According to r2SCAN meta-GGA, O_i point defect near the interface of a-Al2O3 on a-InGaZn4O7 (6.7 Å into the amorphous InGaZn4O7 from interface 1, bonded to 2 O at charge +2, bonded to 1 Ga + 1 In + 2 Zn at charge -2) (remark: one site in one model; a metastable level in HSE06; the glass itself may hold the carrier; the same calculation in HSE06 missed its lab check) has a thermodynamic transition level ε(+1/0) relative to the valence band maximum of amorphous InGaZn4O7 of 0.08 eV, a thermodynamic transition level ε(0/-1) relative to the valence band maximum of amorphous InGaZn4O7 of 0.80 eV and a thermodynamic transition level ε(-1/-2) relative to the valence band maximum of amorphous InGaZn4O7 of 0.31 eV.

At the TASK level, O_i point defect near the interface of a-HfO2 on a-InGaZn4O7 (0.3 Å into the amorphous HfO2 from interface 2, bonded to 1 O at charge +2, bonded to 1 Hf + 1 In + 1 Zn at charge -2) (remark: one site in one model; includes a wider rearrangement of the stack; the defect moves or rebonds away from this site; not converged with the cell's size; its depth differs with its charge; the same calculation in HSE06 missed its lab check) shows a thermodynamic transition level ε(+1/0) relative to the valence band maximum of amorphous InGaZn4O7 of 1.21 eV.